First-principles data

At the r²SCAN+D3(BJ) level, an ilmenite-type magnesium metastannate(112̄0) slab (10.5 Å thick film) shows an electron affinity of 5.1 eV.
According to PBE+D3(BJ), a two-dimensional crystal of romarchite (tin monoxide) (3L) has an electron affinity of 3.8 eV. Experimentally, SnO (P4/nmm) has an electron affinity of 3.8 eV (printed film about 4 nm thick, UPS).